Calculations on CdRhF6 in R-3 with r²SCAN yield a cell volume per atom of 13.7 Å³/atom.

With MACE-MPA-0 (machine-learned potential), we obtain for Sr2SiGeO6 in P21 a cell volume per atom of 15.4 Å³/atom.

Calculations on the beryllium zinc telluride BeZnTe2 in I-42d with PET-MAD-S 1.6+D3(BJ) (machine-learned potential) yield a cell volume per atom of 24.9 Å³/atom.

With LDA+SOC, we obtain for intermetallic Ca2AuAg in Fm-3m a cell volume per atom of 22.1 Å³/atom.